{"formula": "K3YF6", "sg": "P21/c", "xc": "HSEsol", "theoretical band gap [eV]": 8.7}
{"formula": "Ca8In3", "sg": "P-1, #2", "xc": "r²SCAN+rVV10", "shear modulus [GPa]": 20, "Young's modulus [GPa]": 49}
{"formula": "γ-indium(III) selenide", "sg": "P6_1, #169", "xc": "r²SCAN+rVV10", "depth of the self-trapped hole's level [eV]": 0.51, "hole self-trapping energy [eV]": 0.082}
{"formula": "Co2FeSi", "sg": "Fm-3m", "case": "(110) surface", "xc": "r2SCAN", "remark": "on (110), with the saddle 0.06 eV below the gas", "barrier to splitting gaseous H2 in r2SCAN [eV]": 0}